Computed values

| crystal | case | method | d(Al–N) of the new bond in the second product [angstrom] | MBO of the newly formed Al–N bond in product 2 | net charge on Al in the second product from Hirshfeld population analysis [e] |
|---|---|---|---|---|---|
| gas-phase ligand exchange Ru(Me-amd)2(CO)2 + AlCl3 → Ru(Me-amd)Cl(CO)2 + Al(Me-amd)Cl2 | Me-amd: N,N'-dimethylacetamidinate | ωB97X-D3(BJ) | 1.90 | 1.46 | 0.46 |